First-principles data

CaIn<sub>2</sub>As<sub>2</sub> in R-3m, no. 166 by r²SCAN+rVV10 => ΔE<sub>f</sub> -0.77 eV per atom
LaCo3Ni2 in P6/mmm, compare: mixture by RPBE => V<sub>RPBE</sub> 14.95 Å³ per atom, formation energy computed using the RPBE functional -0.108 eV per atom, maximum local magnetic moment (RPBE) 1.61 μB
TiSiS in P4/nmm, no. 129 by DFT-r2SCAN => magnetization M 0.00 μ_B/atom
Cs<sub>2</sub>Mn<sub>4</sub>Sb<sub>3</sub>H in Amm2, no. 38 by r²SCAN+rVV10 => magnetization M 0.00 μ_B/atom